rev-vdW-DF2 gives SiF$_{3}$I/MoSi$_{2}$(10-11) (hexagonal phase, Si termination) a length of the F–Si bond in the adsorbed state of 1.58 Å and a length of the Si–I bond in the adsorbed state of 2.41 Å.
rev-vdW-DF2 predicts that SiF$_{2}$I$_{2}$/CoSi$_{2}$(111) (Si-terminated) has a length of the F–Si bond in the adsorbed state of 1.59 Å and a maximum Si-I bond length within the adsorbate of 2.43 Å.
rev-vdW-DF2 predicts that SiCl3F adsorbed on Si-terminated TaSi2(10-12) has a length of the F–Si bond in the adsorbed state of 1.59 Å and a length of the Si–Cl bond in the adsorbed state of 2.03 Å.
rev-vdW-DF2 predicts that SiClF3 adsorbed on Si-terminated IrSi(011) (axes b < a < c) has a length of the F–Si bond in the adsorbed state of 1.58 Å and a length of the Si–Cl bond in the adsorbed state of 2.02 Å.